{"compound": "bare (110)-oriented molybdenum surface", "system": "surface Mo atom (bonded to H and 10 Mo; level with the adsorbate-free surface's top heavy atom; one of 3 alike) beside reacted SiH4 (split into SiH (on Mo) and 3 × H (on Mo)), surface coverage 0.89 nm⁻²", "method": "PBEsol ΔSCF on r2SCAN+rVV10 geometries", "remark": "its lab check passed, but had no case like this; other products may be lower", "core-level Mo 3d5/2 binding energy (from the Fermi level, calibrated to one measured line) [eV]": 227.69, "core-level Mo 3d5/2 binding-energy shift (relative to the substrate's own line) [eV]": -0.20}